First-principles data

Compound  Symmetry  Case  Theory  Remark  Result
TaCuAl2  P4/mmm  neutral Cu-on-Al antisite, 32-atom cell  LDA  -  density of states within about 0.4 eV of the Fermi level 0.308 states/eV per atom
AlGa2B2P5  Cm  (010) surface plane, film thickness 7.1 Å  HISS  -  electron affinity 4.23 eV
Ca2RbCl5  Immm  V_Cl^{×} center (3-fold site), calculated in a cell of 32 atoms  r2SCAN  -  net spin moment of the cell 1 μB; largest spin moment on one atom 0.060 μB
Fe3Co2Ni3  P4mm  (110) surface, 3.4 Å film  r2SCAN  -  work function 4.51 eV
ScAcO3  Imma  Ac_Sc^{×} center, 30-atom supercell, elemental reference states  MACE-MPA-0 (machine-learned potential)  -  defect formation energy 3.91 eV
KPbF2Br  Cmcm  (100) surface, 8.9 Å film  vdW-DF-cx  -  ionization potential 5.99 eV
InAuSb2  P3m1  -  PBEsol  -  volume 30.9 Å³ per atom
Ru2NbZr  Fm-3m  Zr_Ru^{×} center, calculated in a cell of 32 atoms  BEEF-vdW  -  density of states within about 0.4 eV of the Fermi level 0.816 states/eV per atom
NiTaSi  Pnma  Ni_Ta^{×} center, 24-atom supercell, elemental reference states  HSE06  doubtful: it includes the strain energy of another functional's geometry  defect formation energy 1.57 eV
Cs4Cl3Br  I4/mmm  -  revTPSS  doubtful: it includes the strain energy of another functional's geometry  energy of formation -2.00 eV per atom
MoPt3  P4/mmm  neutral Pt-on-Mo antisite, 36-atom cell, Mo-rich  LDA  doubtful: it includes the strain energy of another functional's geometry  defect formation energy 1.11 eV
MgZn3Te4  P3m1  (11-20) surface, 8.7 Å film  r²SCAN+rVV10  -  electron affinity 3.15 eV
Nb2TiC2  C2/c  (110) surface plane, film thickness 4.4 Å  PBEsol  -  work function 3.30 eV
Ta2CrS5Se  Cm  -  LDA  -  density of states within about 0.2 eV of the Fermi level 0.636 states/eV per atom; spin polarisation near the Fermi level -47.39 %; largest spin moment on one atom 1.455 μB
YGeBi  Cmcm  neutral Y vacancy, 30-atom cell, from the pure elements  PBEsol  doubtful  defect formation energy 3.37 eV
RuTa4  I4/m  -  r²SCAN+D3(BJ)  -  energy of formation -0.25 eV per atom